Computed values

DFT-PBEsol predicts that orthorhombic Ge2ZrO6 (Immm, orthorhombic) has an E_f of -1.9 eV atom⁻¹.
SevenNet-0 (machine-learned potential) gives tetragonal Sr2TiBiO6 (P4/mmm, tetragonal) a Hill shear modulus of 69.83 GPa, a Young's modulus E in the Hill approximation of 176.5 GPa, an elastic stiffness constant C11 of 250.2 GPa, an elastic stiffness constant C12 of 54.48 GPa, an elastic stiffness constant C13 of 64.35 GPa and an elastic stiffness constant C33 of 255.5 GPa.
DFT-PBEsol predicts that rhombohedral Ga2CS (R3m, rhombohedral) (uniaxial strain ε = -1% along [0001]) has a wavenumber of the lowest-lying optical phonon at the Brillouin zone centre (negative if imaginary) of 97.55 cm-1.
revPBE predicts that trigonal tellurium (P3_221, trigonal) (uniaxial strain ε = -0.8% along [1-100]) (remark: doubtful: the differences between the cells may be largely numerical noise or rounding) has a wavenumber of the lowest-lying optical phonon at the Brillouin zone centre (negative if imaginary) of 80.98 cm-1.
MS2 predicts that Ba3Mg2Hf3Sb10 (Amm2) has a density of states within about 0.4 eV of the Fermi energy of 0.540 states/eV per atom.
MACE-MPA-0 (machine-learned potential) predicts that rhombohedral LaLuAl2O6 (R32, rhombohedral) has a mean atomic volume of 11 Å^3/atom.
DFT-PBE gives CaGa2Se4 (I-4) a mh* (harmonic average over directions) of 1.087 m_e, a Hill shear modulus of 10.39 GPa, a Young's modulus E in the Hill approximation of 26.87 GPa, an elastic stiffness constant C11 of 58.32 GPa and an elastic stiffness constant C12 of 17.90 GPa.
HSE03 gives low quartz (silica) a calculated bandgap energy of 7.4 eV. When it is measured, the band gap is 9.0 eV (quartz, approximate).
DFT (LDA) predicts that hexagonal Be2Hf2AlSb (P-6m2, hexagonal) has an E_f of -0.2 eV atom⁻¹.
DFT-r2SCAN predicts that GeSb2SeTe3 (Imm2) (at 3 GPa) has a first-shell Se bond distance (max.) of 2.437 Å and a (V − V0)/V0 of -8.043 %.
DFT (LDA) predicts that rhombohedral LAO (R-3c, rhombohedral) has a calculated minimum direct band gap of 3.923 eV. Measurements on LaAlO3 (R-3c) find a band gap of 5.6 eV (perovskite).
PBE+D3(BJ) gives tetragonal BiI2 (I4/mmm, tetragonal) a crystallographic density Dx of 7.614 g/cm^3, an average nearest-neighbor distance of 3.359 Å, a cell length a of 3.811 Å, a lattice constant c of 13.90 Å and a ⟨d⟩ from the Bi site to its 8 NNs of 3.359 Å.